HSE06 run on CdZnSn2Sb4 (I-4, No. 82) finished: atomic volume = 33.3 Å³/atom
rVV10 run on Ti3Sn2S5Se5 (P3m1, No. 156), under 8 GPa finished: atomic volume = 19.8 Å³/atom
PET-MAD-S 1.6 (machine-learned potential) run on KNaSe6At2 (R3, No. 146) finished: polycrystalline shear modulus in the Voigt-Reuss-Hill approximation = 1.34 GPa, polycrystalline Young's modulus (Hill) = 3.80 GPa, C11 = 14.72 GPa, C12 = 12.94 GPa, C13 = 4.56 GPa, C33 = 7.34 GPa
r2SCAN run on Pb3Sn2Se4Te (R3m, No. 160), shear strain of +2.25% between the [0001] and [1-100] directions (remark: without LO-TO splitting) finished: maximum zone-center phonon frequency (no LO-TO splitting) = 158 cm^-1